Simulation summary

Li$_3$Ni$_4$BeAl$_6$ intermetallic (R$\bar{3}$m) by r2SCAN → total magnetic moment per atom 0.00 Bohr magnetons per atom
LiPd$_2$H$_2$ (lithium palladium hydride) (I4/mmm), element: H by a learned potential, harmonic, on a structure that the potential relaxed and DFT didn't → minimum optical mode frequency at Γ from a machine-learning force field (MLFF, imaginary modes negative) 67 cm⁻¹, ω$_{max}$(Γ) (MLIP, no LO-TO splitting) 828 cm⁻¹, MLIP-predicted frequency of the softest cell-doubling mode (negative for an unstable mode) 39 cm⁻¹, largest imaginary phonon frequency from a machine-learning potential (given as negative, 0 if none) 0 cm⁻¹, phonon ω$_{max}$ (MLIP) 869 cm⁻¹, average phonon frequency from a machine-learning interatomic potential 393 cm⁻¹